Simulation summary

RPBE on rescaled rev-vdW-DF2 geometries predicts that O in place of one Si atom in the top plane of the Co/Si-terminated CoSi2(110) surface (O relaxes off the site) (remark: the same calculation in rev-vdW-DF2 missed its lab check on pure metals; metastable, as the impurity lies lower away from the site) has a ΔE for host + H₂O(g) → host with O replacing one Si + H₂(g) + Si(s) of 1.45 eV and a segregation energy relative to the equivalent site 3.8 Å below the surface (negative if this site is favored) of -1.62 eV.
BEEF-vdW on rescaled rev-vdW-DF2 geometries gives one Ga atom filling a monovacancy 3.7 Å beneath the Cu(110) surface (remark: the same calculation in rev-vdW-DF2 missed its lab check on pure metals) a substitutional incorporation energy (Ga source: gaseous GaH₃ minus 3/2 H₂, Cu sink: crystalline Cu) of -1.68 eV.
r2SCAN+rVV10 on rescaled rev-vdW-DF2 geometries gives N in place of one Ti atom in the top plane of the Si/Ti-terminated C54-TiSi2(131) surface (lattice parameters a < b < c, N moves off the lattice site on relaxation) (remark: the same calculation in rev-vdW-DF2 missed its lab check on pure metals; metastable, as the impurity lies lower away from the site) a substitutional incorporation energy (N source: gaseous NH₃ minus 3/2 H₂, Ti sink: crystalline Ti) of 1.94 eV and a segregation energy relative to the equivalent site 4.6 Å below the surface (negative if this site is favored) of -2.60 eV.
BEEF-vdW on rescaled rev-vdW-DF2 geometries predicts that Mg substituting for one Rh atom at a depth of 4.3 Å in Al/Rh-terminated RhAl(110) (remark: the same calculation in rev-vdW-DF2 missed its lab check on pure metals) has a substitutional formation energy E_form (Mg supplied by solid magnesium, Rh removed to solid rhodium) of 2.73 eV.